[DFT (r2SCAN)] AlN (wurtzite), Ca content 4.17% and Zr content 4.17% of cation sites, fully relaxed, single Al44Ca2Zr2N48 SQS (remark: the same calculation in r2SCAN+rVV10 missed its lab check): square of the thickness-mode electromechanical coupling factor kt = 8.6 %
[DLPNO-CCSD(T)/CBS//B3LYP-D4 plus ωB97M-V/SMD solvation] process HF + Sn(OH)3(OGa(OH)2(H2O)) → Ga(OH)3(H2O) + SnF(OH)3 in the aqueous phase, pure water as a continuum only, non-dissociated solutes at 1 mol/L (remark: checked against only a few measurements; the continuum hydrates HF too weakly): reaction Gibbs energy ΔrG at 25 °C = -21.6 kJ/mol
[B2GP-PLYP-D3(BJ)//ωB97X-D3(BJ)] gas-phase electron-impact dissociative ionization ZnCl(NSi2H6) + e⁻ → NSi2H6⁺ (rearranged) + ZnCl + 2e⁻ (remark: not checked against measurements): thermochemical threshold at 0 K = 9.64 eV
[binary-encounter-Bethe (BEB) theory on Hartree-Fock orbitals with an ωB97M-V threshold] gaseous MnCpF, name: (cyclopentadienyl)fluoromanganese (remark: not checked against measurements; its ionization threshold is unsure; Hartree-Fock's electronic state may differ from DFT's): σ_ion (total, electron impact, 10 eV) = 0.373 Å², σ_ion (total, electron impact, 12 eV) = 1.05 Å², σ_ion (total, electron impact, 15 eV) = 2.00 Å², σ_ion (total, electron impact, 20 eV) = 4.61 Å², σ_ion (total, electron impact, 30 eV) = 8.91 Å², σ_ion (total, electron impact, 50 eV) = 12.8 Å²
[DD-PBE0 on HSE06 geometries] rutile SnO2 [P42/mnm], Fe on Sn's site, charge 0, spin 2, about D2h symmetry, nucleus: Sn with 6 O at 2.04 to 2.08 Å, 3.7 Å from the atom with the most spin, mean of 4 alike: site spin magnetisation (Voronoi-cell integration) = 0.002 electrons
[harmonic transition-state theory on rev-vdW-DF2] Ru(C2H5)Cl3(a) → RuCl3(a) + C2H5(a) at the Al-terminated RuAl(100) surface (remark: this method missed its lab check on barriers; a bond is so stretched that an adsorbate may be little more than its pieces): log10 of the reverse reaction rate per site in s⁻¹ at unit coverages and 300 °C = 3.3
[RPBE//rev-vdW-DF2] HCOOH(a) → CHOH(a) + O(a) on the Mo(110) surface with a preadsorbed oxygen density of 6.2 atoms/nm², surface cell area 1.12 nm² (remark: the barrier may be too high, as the path starts above the reactants' lowest state; any barrier to entering the layer is left out): transition-state energy referenced to the vapor-phase reactant = 0.17 eV
[DFT (r2SCAN)] diamond cubic Si [Fd-3m], Ge on Si's site next to a vacancy of Si, in its lowest form at each charge: defect relaxation volume in charge state +1 at EF = E_VBM = -6.6 Å3, relaxation volume for q = +1, EF at the CBM = -9.5 Å3, biaxial strain coefficient of the defect formation energy ((001) plane, tensile positive), lowest value over all orientations, charge state +1, Fermi energy at the valence-band edge = 25 meV/%, largest (most positive) strain derivative of the formation energy among defect orientations, (001) biaxial tension, charge state +1, Fermi level at the valence band maximum = 64 meV/%, strain derivative of the defect formation energy for uniaxial stress along [110] (tensile strain positive), charge state +1, EF at the VBM, minimum over defect orientations = -21 meV/%, maximum strain derivative of the defect formation energy over orientations, uniaxial tension along [110], charge state +1, Fermi level at the VBM = 62 meV/%
[PBEsol on r2SCAN geometries] tetragonal tungsten disilicide [I4/mmm, #139], Pd on W's site at the stacking fault on (110), fault vector 1/4[1-11] (remark: not checked against measurements): E_seg at the site nearest the fault plane, negative for binding = 0.461 eV, ΔE_seg (most favorable site near the fault, negative = segregation favored) = -0.253 eV
[a collision-limit estimate on ωB97M-V//PBE0-D3(BJ) with Lindemann falloff] gas-phase reaction CH2NCCH → CH2N + CHC (remark: not checked against measurements): log10 of the upper-bound first-order rate constant (s⁻¹) at 300 °C under 100 Pa of N2 = -23.8
[transition-state theory on r2SCAN+rVV10] otherwise clean Si(001)-2×1 having one Ga atom as dimer partner of the first atom, reaction H* + H* → H2(g) (recombinative desorption) at neighbouring atoms of two dimers in one row (Si-H and Si-H), 2.36 nm² surface cell (remark: this method missed its lab check on barriers; a bare dimer is flat rather than buckled in some state): common logarithm of the reaction rate constant over the barrier (s⁻¹) at T = 400 °C = -2.5, common logarithm of the reaction rate constant over the barrier (s⁻¹) at T = 600 °C = 1.3, common logarithm of the reaction rate constant over the barrier (s⁻¹) at T = 800 °C = 3.7, common logarithm of the reaction rate constant over the barrier (s⁻¹) at T = 1000 °C = 5.4
[transition-state theory on optB88-vdW//r2SCAN+rVV10] amorphous Al2O3 with 7.2 OH per nm², reaction [C2H3O2]* + MoF6 → F* + [C2H3O2]MoF5* at a full inhibitor layer of acetic acid (bound by AcOH + OH* → C2H3O2* + H2O; 5.4 per nm²), less one molecule per cell,, 1.11 nm² cell, gas at 10 Pa (remark: not checked against measurements; from a constrained structure, not a true saddle; one patch of a glass that a learned potential made; the product can fall back, so it assumes a further step that takes 1 s; the reference layer relaxed to a lower form; the slab has a lower form; with estimated vibrations): base-10 logarithm of the per-site net rate in s⁻¹ at 250 °C, assuming no competing reactions = -13.3, base-10 logarithm of the per-site net rate in s⁻¹ at 400 °C, assuming no competing reactions = -13.2, base-10 logarithm of the per-site net rate in s⁻¹ at 550 °C, assuming no competing reactions = -13.1
[LAK] TiAl3-type HfGa3, cell and coordinates from the r²SCAN meta-GGA: vF (Fermi-surface average) = 9.76 ×10⁵ m/s
[DFT (r2SCAN)] glassy InGaZnO4, Zn atom (with a share of the trapped electrons; neighbours O at 1.97 and 2.07 Å; H at 2.02 Å; nearest metal In at 2.75 Å; 1.91 Å from the defect) at an O vacancy holding one H (charge -1; as H on metal; the missing O was bonded to 1 Ga and 2 Zn; nearest metals Ga at 1.7 Å, Zn at 1.9 Å, Zn at 2.1 Å, Ga at 3.2 Å and Ga at 3.6 Å) (remark: a learned potential made the glass; it may ionize in a larger cell; metals trap two of the electrons, and in HSE06 such forms are almost never as stable as charge +1): increase in s-electron count within the atomic sphere relative to the same atom without the defect = 0.07
[PBE0-D3(BJ)//ωB97X-D3(BJ)] gas-phase dissociative ionization e⁻ + Si(nPr)(OMe)2 → Si(OMe)2 + nPr⁺ (rearranged) + 2 e⁻ (remark: not checked against measurements): thermochemical threshold at 0 K = 8.85 eV
[r2SCAN + Boltzmann transport] fcc Ir(100) roughened by a half-monolayer strip of its own atoms between two straight steps, steps spaced roughly 13.6 Å apart, supercell area A = 74 Å² (remark: this method missed its lab check): 1 − p, with p the Fuchs specularity parameter (0 for specular reflection) = 0.546, current-direction-averaged slope of film resistivity versus inverse thickness per surface, thick-film limit = 4.05 μΩ cm nm, thickness times the resistivity added by one surface of a thick film, for [011] current running along the steps = 3.11 μΩ cm nm, thick-film resistivity increase times thickness per surface for current along [01-1], perpendicular to the steps = 4.99 μΩ cm nm